Calculated properties

Calculations on a (010) slab of RuBiSb [P21/c] (6.8 Å thick) with SCAN+rVV10 yield an IP of 4.69 eV.
Calculations on the (100) surface of RaAgSF [P4/nmm] (4.3 Å film) with HISS+SOC yield an IP of 4.75 eV.
With r2SCAN+rVV10, we obtain for a sheet of MnPdO4 [C2/m] (1 monolayer) (remark: not the ground state) an IP of 8.22 eV.
With LDA, we obtain for the (100) surface of MgPb4S4Se [Imm2] (4.1 Å film) an IP of 4.86 eV.
With LDA, we obtain for a (11-20) slab of ordered Ca2NCl0.5I0.5 [R-3m] (3.7 Å thick) an IP of 2.93 eV.
With PBEsol, we obtain for a (11-20) slab of RbAgF2 [R-3m] (12.3 Å thick) an IP of 4.97 eV.
Calculations on a (010) slab of ordered Hg0.25Zn0.75S0.25Te0.75 [Amm2] (12.7 Å thick) with r2SCAN+rVV10 yield an IP of 5.39 eV.
With optPBE-vdW, we obtain for Hg substituting for Cd in a sheet of CdI2 (1 in 16) an IP of 6.50 eV.
With r2SCAN, we obtain for a (001) film of YAgS2 (thickness ≈ 12 Å, indices referred to the ordered cell, Se substituted for the outermost S) an IP of 5.81 eV.
With r2SCAN, we obtain for a (11-20) slab of Tl2MnSnCl6 [R-3] (11.1 Å thick) (remark: not the ground state) an IP of 5.83 eV.
Calculations on a (010) slab of Cs2Cd2OSe2 [C2/m] (6.5 Å thick) with EV93 yield an IP of 3.98 eV.
With r2SCAN, we obtain for the (11-20) surface of HfZr2SiC4 [P3m1] (6.9 Å film) an IP of 3.23 eV.
Calculations on a (010) slab of PbCd2ZnSe4 [Cm] (6.4 Å thick) with N12 yield an IP of 5.00 eV.
With r2SCAN+D3(BJ), we obtain for a sheet of Mn2CoO6 [C2/m] (2-layer-thick film) (remark: not the ground state) an IP of 8.37 eV.
Calculations on the (100) surface of Al3AsSb2 [I-4m2] (6.4 Å film) with r2SCAN+rVV10 yield an IP of 5.14 eV.
Calculations on a sheet of CaSn2Br6 [C2/m] (2-layer-thick film) with HSE06 yield an IP of 7.08 eV.
Calculations on the (010) surface of GaAlBAs3 [Cm] (7.5 Å film) with HLE17 yield an IP of 6.34 eV.
With TM, we obtain for a (010) slab of Cr2Ag2SbS6 [C2/m] (5.4 Å thick) an IP of 5.20 eV.
With r2SCAN, we obtain for a (001) slab of K2Pd3Te4 [Fmmm] (13.5 Å thick) an IP of 3.67 eV.
Calculations on a (010) slab of ordered In0.5Ga0.5P0.5Sb0.5 [Cm] (6.3 Å thick) with r2SCAN yield an IP of 5.16 eV.
Calculations on a sheet of HgGaTeI with HLE16 (remark: doubtful) yield an IP of 6.68 eV.
With HISS, we obtain for a (101) slab of BaMg2Bi2 [I4/mmm] (8.8 Å thick) an IP of 4.73 eV.
Calculations on a (11-20) slab of Ca3N2 (tricalcium dinitride) [P-3m1] (7.7 Å thick) with r2SCAN yield an IP of 2.87 eV.
Calculations on the (100) surface of RaAg2SnSe4 [I222] (10.5 Å film) with HSE06 (remark: doubtful: the cells may differ in a second way, such as a distortion that only some of them made, so their differences needn't come from the stated change) yield an IP of 5.73 eV.